Calculated properties

We ran r²SCAN + Landauer transport on the L10 TiAl(101) / 7 atomic planes of N-terminated rock-salt TiN(111) / L10 TiAl(101) junction (listed from the bottom up, matched at 2:4:2 surface cells, strained by up to 4%, close-packed rows parallel, the two leads aligned) (remark: this method missed its lab check on sharp joins of pure metals; an idealized interface; may not be converged; its magnetic state is unsure) and found that its mean electron reflection probability (incident from the lower TiAl) is 67.9 % and its mean electron reflection probability (incident from the upper TiAl) is 79.2 %.